Compound & System & Method & Remark & Anion vertical detachment energy [eV] \\
\hline
gaseous HfF & name: hafnium monofluoride & r2SCAN-D4//ωB97X-D3(BJ) & not checked against measurements; includes a large, rough spin-orbit shift; more diffuse functions might bind the anion more; the ion is at best metastable & 0.37 \\